## interstitial O near the SiO2/4H-SiC interfaces on both polar faces, 2.2 Å into the 4H-SiC from interface 2, the C face, (000-1), of 4H-SiC against SiO2, bonded to 3 Si at charge +2, bonded to 1 C + 2 Si at charge -2
HISS results
remark: one site in one model; involves a charge that breaks a bond of the interface's own; the same calculation in HSE06 missed its lab check
(0/-2) charge transition level above the VBM of 4H-SiC: 3.36 eV